[r2SCAN] Ba2AuSe (space group Pmmn): Debye temperature from elastic constants = 156.7 K
[PBEsol] IrRh2Zn (space group No. 119): Debye temperature from elastic constants = 398.3 K
[PET-OMat-S (machine-learned potential)] ordered Sr0.25Ca0.75Se (space group No. 74): Debye temperature from elastic constants = 304.7 K
[SevenNet-l3i5+D3(BJ) (machine-learned potential)] Ba5SrTiO8 (space group No. 71): Debye temperature from elastic constants = 346.7 K
[PBEsol] TiSiNbGe3 (space group No. 5): Debye temperature from elastic constants = 518.8 K
[PBEsol] gallium niobate (space group No. 30): Debye temperature from elastic constants = 520.0 K
[PET-OMat-S (machine-learned potential)] Ta4Nb4Co (space group No. 139): Debye temperature from elastic constants = 228.1 K
[r2SCAN] AcLaTl2Se4 (space group P2/m): Debye temperature from elastic constants = 174.8 K
[PET-OMAD-S (machine-learned potential)] LiCuAg2Cl4 (space group I-42m): Debye temperature from elastic constants = 102.8 K
[PET-OMAD-S (machine-learned potential)] Pb4Sn4Se2Te5S (space group No. 12): Debye temperature from elastic constants = 191.5 K
[MACE-MPA-0+D3(BJ) (machine-learned potential)] ZrTiNi2Ge2 (space group No. 115): Debye temperature from elastic constants = 433.0 K
[PET-OMAD-S (machine-learned potential)] HfZr3Se4H8 (space group No. 160): Debye temperature from elastic constants = 529.9 K
[PBEsol] CaPtAl (space group Pbcm): Debye temperature from elastic constants = 265.4 K
[SevenNet-l3i5 (machine-learned potential)] Al2InGa3As2Sb4 (space group No. 5): Debye temperature from elastic constants = 146.8 K
[PBEsol] Y6In5Ga (space group No. 65): Debye temperature from elastic constants = 223.3 K
[PET-OMat-S (machine-learned potential)] Ba3CaZn4Sn4 (space group No. 12): Debye temperature from elastic constants = 214.8 K
[PBEsol] MoSi3C4 (space group No. 8): Debye temperature from elastic constants = 770.5 K
[SevenNet-0 (machine-learned potential)] Ba2NbSnO6 (space group No. 225): Debye temperature from elastic constants = 422.1 K
[PBEsol] Sc2BiSe (space group No. 166): Debye temperature from elastic constants = 289.1 K
[PBEsol] NiAuSn6 (space group No. 12): Debye temperature from elastic constants = 135.9 K
[HSE06] Y3ScAl4O12 (space group No. 6): Debye temperature from elastic constants = 760.1 K
[PET-MAD-S 1.6 (machine-learned potential)] Ga2Al3As4Sb (space group No. 44): Debye temperature from elastic constants = 334.1 K
[r2SCAN] Cu2Al2S3Te (space group C2): Debye temperature from elastic constants = 351.8 K
[EAM (force field)] Pt4NiAlCo4 (space group No. 65): Debye temperature from elastic constants = 287.6 K